r2SCAN+rVV10 predicts that CsSbSe2 in C2/c, no. 15 has a mass that the first step gives off as Se of 19.1 %.